Calculated properties

r2SCAN+rVV10 run on shorted FeCAP made of (001)-oriented Pca21 Hf0.5Zr0.5O2 and W(110) electrodes, 8 cation planes thick, ordered alloy, bcc W strained to fit the film, abrupt single-domain model, polarization counted from cubic fluorite, with Zr in place of all the outermost cations at its top interface, polarized away from the top interface, planes counted from the interface that the polarization points away from (remark: not checked against measurements) finished: DOS(EF) of cation plane 7 = 0.0086 per eV per cation, DOS(EF) of cation plane 8 = 0.22 per eV per cation